Computed values

## WMoSi4 [Cmme]
DFT-PBEsol results
remark: without LO-TO splitting
highest-frequency Γ mode without LO–TO splitting: 443 1/cm

## InAuNiSn [P3m1]
DFT-PBEsol results
remark: without LO-TO splitting
highest-frequency Γ mode without LO–TO splitting: 230 1/cm

## TaW₃ [R3̄m]
DFT-PBE results
remark: without LO-TO splitting
highest-frequency Γ mode without LO–TO splitting: 210 1/cm

## NiCuAl [I4mm]
DFT-PBEsol results
remark: without LO-TO splitting
highest-frequency Γ mode without LO–TO splitting: 318 1/cm

## GaVC₂ [P6₃mc]
DFT-PBE results
remark: without LO-TO splitting
highest-frequency Γ mode without LO–TO splitting: 857 1/cm

## Ti₄CN₃ [P4/mmm]
DFT-PBEsol results
remark: without LO-TO splitting
highest-frequency Γ mode without LO–TO splitting: 635 1/cm

## Zn₅SeTe₄ [R3m]
DFT-PBEsol results
remark: without LO-TO splitting
highest-frequency Γ mode without LO–TO splitting: 221 1/cm

## Sc₅InN₆ [C2/m]
DFT-PBEsol results
remark: without LO-TO splitting
highest-frequency Γ mode without LO–TO splitting: 621 1/cm